DFT results

PET-OMat-S (machine-learned potential) predicts that TaAsP (P4/nmm, No. 129) has an atomic volume of 16.4 Å3/atom.

r2SCAN+D3(BJ) gives TiNbSe (P4/nmm) an atomic volume of 18.3 Å3/atom.